Computed values

Q: What does LDA give for GeS2 (I-42d) (+2% biaxial strain in the (100) plane)?
A: The conduction-band effective mass is 0.73 m₀.

Q: What does rev-vdW-DF2 give for indium aluminum selenide (InAl₃Se₄) (P6₃mc)?
A: The conduction-band effective mass is 0.46 m₀.

Task: estimate the r2SCAN+rVV10 result for C₃₀H₁₈ (P2₁/c) (at a pressure of 2 GPa).
Answer: conduction-band effective mass 1.79 m₀

Task: estimate the PBEsol result for Li₂PbSnS₂Se₂ (P4̄2₁m).
Answer: conduction-band effective mass 0.54 m₀

Q: What does r2SCAN+D4 give for C4S6 (P21/c) (at 6 GPa)?
A: The conduction-band effective mass is 0.89 m₀.

When SiO2 (amorphous) is measured, the electron mass is 0.5 m_e (film, tunnelling effective mass, thermally grown thin oxide, Fowler-Nordheim tunnelling).
Task: estimate the r2SCAN result for silicon dioxide (P2₁).
Answer: conduction-band effective mass 0.55 m₀

Task: estimate the r2SCAN result for Mg₈SSe₇ (P3m1) (biaxial ε_∥ = -4.5%, (0001) plane).
Answer: conduction-band effective mass 0.23 m₀

Q: What does HSE06+D3(BJ) give for InSbSe₃ (P3m1)?
A: The conduction-band effective mass is 0.16 m₀.

Q: What does vdW-DF3-opt1 give for SrZrBiSbO8 (Cm)?
A: The conduction-band effective mass is 0.30 m₀.

Task: estimate the r2SCAN result for Cu₂AgInTiSe₄ (P4̄2m).
Answer: conduction-band effective mass 0.79 m₀

Q: What does r2SCAN give for Mg2PbZn2Te5 (I-4m2) (on the lattice of Mg2CdZn2Te5) (remark: doubtful)?
A: The conduction-band effective mass is 0.37 m₀.

Q: What does r2SCAN give for scandium gallium fluoride (Sc₂GaF₉) (P3̄m1) (uniaxial [0001] strain of -3.6%, laterally clamped) (remark: doubtful: two programs disagree under PBEsol)?
A: The conduction-band effective mass is 4.03 m₀.